First-principles data

KNaSn2Cl6 (R3, #146) by B3PW91 => calculated smallest direct gap 4.586 eV
HgO (R3m), on the lattice of CdO by PBEsol => density of states within about 0.2 eV of the Fermi level 0.110 states/eV per atom
Al3BP4 (Cm, #8) by PET-OMAD-S (machine-learned potential) => bulk modulus 93 GPa
KCP (Cc, #9) by HISS+SOC => volume 31.1 Å³ per atom
Ca2ScO3 (Immm, #71) by LDA => volume 12.0 Å³ per atom
ZnAs2 (Pna21) by HSE06 (remark: without LO-TO splitting) => highest zone-center phonon 278 cm⁻¹
InGaBAlP4 (Pm, #6), -1.2% uniaxial strain along [001] by r²SCAN (remark: without LO-TO splitting) => highest zone-center phonon 635 cm⁻¹
YScIn2N4 (R-3m, #166) by r²SCAN => hole mass (harmonic mean over directions) 0.625 m_e
LuInO2F2 (Pc) by r²SCAN => static dielectric constant 11.0
MgHf2Sn (P4/mmm, #123) by PET-OMAD-S (machine-learned potential) (remark: without LO-TO splitting) => highest zone-center phonon 259 cm⁻¹
MnRu4Ga3 (R-3m, #166) by HSE06 (remark: not the ground state) => density of states within about 0.2 eV of the Fermi level 0.567 states/eV per atom, spin polarisation near the Fermi level 59.51 %, largest spin moment on one atom 3.832 μB
BaLaZn2Si2 (P-3m1, #164), -2% biaxial strain in the (0001) plane by SevenNet-l3i5 (machine-learned potential) => lowest optical phonon at the zone centre (negative if imaginary) 56.99 cm⁻¹